formula; symmetry; system; method; remark; result
aqueous Sc-O scission with HF as the etching species (ScF2(H2O)-OSc(OH)2(H2O) cluster for Sc2O3); -; 3 added explicit waters, c(etchant) = 1 mol/L, via initial addition of the new group to the metal; LC-ωPBE-D3(BJ)/SMD//B3LYP-D4; "this method missed its lab check; the change with temperature is unreliable; rough, as its top isn't a saddle; the metal has fewer neighbors than in many solids, so may react far more easily than its film; the metal may hold too few waters; ωB97M-V's barriers on metals are below measured ones; forms with a further bridge, which can be much lower, were left out"; decadic logarithm of the Eyring–Polanyi rate per bond in s⁻¹ at 80 °C with etchant at 1 mol dm⁻³ 5.7
Mo; Im-3m; interstitial Mo at the 1/2⟨111⟩ screw dislocation, Burgers vector 1/2⟨111⟩, line along ⟨111⟩, one defect per 8.1 Å of line; DFT (PBEsol); "the same calculation in r2SCAN missed its lab check in other metals; may not be converged with the cell's size"; segregation energy to the dislocation, sign chosen so that positive means attraction 2.67 eV
acid hydrolysis of the Ga–P bond in the GaP cluster model Ga(OH)2(H2O)-PH2 by aqueous H3O⁺; -; explicit solvation by 6 extra waters, 1 molar etchant, hydrolytic mechanism; LC-ωPBE-D3(BJ)/SMD//B3LYP-D4; "this method missed its lab check; in ωB97M-V/SMD it lies below a neighboring minimum, so is no barrier from that side; includes the metal's uptake of water; the metal may hold too few waters"; ΔG of TS2 vs. separated reactants (Ga–P cleavage, 25 °C) -14.8 kJ mol⁻¹
HfF4 adsorbate on a bare α-MoO3(010) slab; -; associative (non-dissociative) adsorption at 0.77 nm⁻²; rev-vdW-DF2//r2SCAN+rVV10; not checked against measurements; adsorption energy E_ads (negative = exothermic) -0.56 eV
amorphous multicomponent oxide with In, Ga and Zn cations in a mole ratio of 1:3:2; -; "Ga atom (bonded to 4 O; 2.50 Å from the defect) at interstitial H (charge +1; as a hydroxyl; nearest metals Zn at 2.5 Å, In at 2.5 Å, Ga at 2.5 Å, Zn at 2.6 Å and In at 2.7 Å)"; HSE06 on r2SCAN geometries; "such values missed their lab check; a learned potential made the glass"; ⁷¹Ga QCC (C_Q) 15.5 MHz
amorphous In-Ga-Zn oxide (In:Ga:Zn = 1:3:6); -; "Ga atom (bonded to 4 O; 3.86 Å from the defect) at an O vacancy holding one H (charge +1; as H on metal; the missing O was bonded to 1 Ga and 3 Zn; nearest metals Ga at 1.7 Å, Zn at 2.1 Å, Zn at 2.4 Å, Zn at 2.8 Å and Zn at 3.3 Å)"; r2SCAN meta-GGA; "such values missed their lab check; a learned potential made the glass"; "⁷¹Ga QCC (C_Q) 15.8 MHz; quadrupole asymmetry parameter η 0.28"
bare TaC(100); -; etch step Cl2(g) → 2 Cl (each on 1 Ta) (Cl2 breaking its Cl-Cl bond), 1.29 nm² cell; r2SCAN+rVV10; -; zero-point vibrational energy correction to the reaction energy, separated reactants to product 0.04 eV
H interstitial in amorphous In-Ga-Zn-O (In:Ga:Zn = 5:1:3); -; average over sites, Fermi energy at the conduction band bottom, with respect to ½H2; HSE06 (relaxed in HSE06); "a learned potential made the glass; not checked against measurements; some of its traps are shallow in r2SCAN, and may ionise in a larger cell"; energy of formation for charge state -1 0.81 eV
otherwise H-covered Si(110); -; reaction SiCl4(g) → SiCl3* + Cl* (dissociative adsorption) at two top atoms that surface each other across a trough (bare Si and bare Si), 1.25 nm² cell; RPBE//r2SCAN+rVV10; r2SCAN+rVV10 missed its lab check on barriers; "activation energy from the adsorbed state 0.74 eV; saddle-point energy relative to the separated reactants 0.94 eV; reverse activation barrier Ea(rev) 2.19 eV; overall activation energy, largest rise from any state to a later one 0.94 eV"
hydroxylated m-HfO2(-111) slab with 2.3 singly coordinated and 2.3 bridge-bonded OH groups per nm² of surface; -; Hf atom (bonded to 4 N and C, and to 2 O of the surface) of intact adsorbed Hf(NEtMe)4, coverage 0.76 × 10¹⁴ cm⁻²; r2SCAN ΔSCF on r2SCAN+rVV10 geometries; "its lab check passed, but had no case like this; its calibration, in a metal, may not carry over; less sure for a transition metal in a compound"; Hf 4f7/2 binding energy (referenced to the vacuum level of the adsorbate-free surface, calibrated to one measured line) 20.92 eV
gas-phase dissociation HfF4(thf)⁻ → HfF3(thf) + F⁻; -; thf: tetrahydrofuran; ωB97M-V//ωB97X-D3(BJ); "not checked against measurements; the ion is at best metastable; a dipole-bound anion wouldn't show in this basis"; dissociation energy at 0 K 3.28 eV
amorphous multicomponent oxide with In, Ga and Zn cations in a mole ratio of 4:1:1; -; "Ga atom (bonded to 6 O; 3.90 Å from the defect) at an O vacancy holding two H (charge 0; as two H on metals; the missing O was bonded to 3 In and 1 Zn; nearest metals In at 2.1 Å, In at 2.1 Å, In at 2.1 Å, In at 3.3 Å and In at 3.8 Å)"; r2SCAN meta-GGA; "not checked against measurements; a learned potential made the glass; includes a lasting rearrangement of the glass; with the core hole its sign may differ"; "initial-state ΔBE(Ga 1s) vs. the Ga mean in the defect-free film -0.08 eV; Ga 1s binding energy shift without final-state effects, relative to the same atom in the absence of the defect -0.18 eV"